DFT results

low-density amorphous InGaZnO4 (5.53 g/cm³), In atom (bonded to 5 O; to 6 O without the defect; 2.67 Å from the defect) at an O vacancy (charge +2; the missing O was bonded to 2 In, 1 Ga and 1 Zn; nearest metals Ga at 2.0 Å, Zn at 2.0 Å, In at 2.2 Å, In at 2.7 Å and In at 2.8 Å) by r²SCAN (remark: not checked against measurements; a learned potential made the glass; without the cell's charged background, about 0.2 eV higher per unit of positive charge; with the core hole its sign may differ) → initial-state ΔBE(In 1s) vs. the In mean in the defect-free film 0.14 eV, initial-state chemical shift of the In 1s XPS binding energy from the same atom's defect-free value 0.30 eV